First-principles data

According to r2SCAN, Rh₂Ge (space group Fm-3m) has a formation energy of -0.41 eV/atom. According to HSE06, YAsO₃ (space group Pnma) has a calculated band gap of 3.75 eV. According to r2SCAN, KNa2CaPd6B2 (space group P6/mmm) has a density of 6.00 g/cm³, a cohesive energy of 3.89 eV/atom and a states at Fermi level of 0.188 per eV per atom. According to r2SCAN+rVV10, GdAg14Cd6GaSn6Te14Se14 (space group C2) (remark: the magnetic order is undecided) has a largest atomic moment of 6.98 μB, a magnetisation of 0.05 T and a lead of parallel spins over the best other order of 0.0 meV per magnetic atom. According to r2SCAN, Mn₃N₄ (space group Pnma) has a formation energy of -0.32 eV/atom. At the r2SCAN level, the ScNbFeAl₃(11-26) surface (space group R-3m) shows a surface energy of 1.91 J/m2. At the r2SCAN+rVV10 level, the Rb₄Y₂CdHfO₈(001) surface (space group Cmce) shows a semilocal ionisation energy of 1.17 eV and a semilocal electron affinity of -2.32 eV. At the r2SCAN level, the CaAl₂ON₂(010) surface (space group Cmc2₁) shows a surface energy of 1.85 J/m2. At the r2SCAN level, Sr2PI (space group R-3m) shows a volume of 34.8 Å³/atom. At the r2SCAN level, CoRh₂Zn (space group P4/mmm) shows a density of 10.41 g/cm³, an energy above competing phases of 5 meV/atom, a cohesive energy of 4.50 eV/atom and a states at Fermi level of 0.44 per eV per atom. At the r2SCAN level, the Zr₂Cu₃(110) surface (space group I4/mmm) shows a work function of 3.96 eV. According to r2SCAN, Y₂Pd₃Hg₅Te₂ (space group Amm2) has a density of 10.65 g/cm³, an energy above competing phases of 98 meV/atom, a cohesive energy of 2.91 eV/atom and a states at Fermi level of 0.36 per eV per atom. According to r2SCAN, the (011) surface of LaNb3O9 (space group P212121) (remark: perhaps lowered by a distortion) has a surface energy of 1.06 J/m2. According to r2SCAN, NbW2B (space group Pmmn) has a volume of 13.7 Å³/atom. According to r2SCAN+rVV10, Na₄MgGa₂SnO₈ (space group P2/m) has a shear modulus of 81 GPa and a Young's modulus of 199 GPa. According to r2SCAN, the LiLa₂CuO₂Se₂(118) surface (space group P4/nmm) has a surface energy of 0.81 J/m2.